Calculated properties

[r²SCAN ΔSCF on r²SCAN+rVV10 geometries] hydroxyl-terminated monoclinic HfO₂ (1̄11) (terminal OH: 2.3 nm⁻², bridging OH: 2.3 nm⁻², H₂O: 2.3 nm⁻²), surface Hf atom (bonded to 6 O, and to F of the adsorbate; 1.9 Å below the adsorbate-free surface's top heavy atom; one of 2 alike) beside reacted NF3 (split into FNO (with O from the slab, with no bond to the surface) and 2 × F (on Hf)), at a coverage of 0.76/nm² (remark: its lab check passed, but had no case like this; its calibration, in a metal, may not carry over; other products may be lower; less sure for a transition metal in a compound): Hf 4f7/2 core ionization energy (relative to the vacuum level of the surface with no adsorbate, calibrated using one experimental peak) = 20.99 eV